Simulation summary

At the rev-vdW-DF2 level, MnIr2Al4 (0001) in R-3m, no. 166 (6.7 Å thick) (remark: doubtful: it includes the strain energy of another functional's geometry) shows a surface energy γ of 1.87 J/m2. At the HISS level, KHfTe2 in R3m, no. 160 shows a calculated E_gap of 0.00 eV.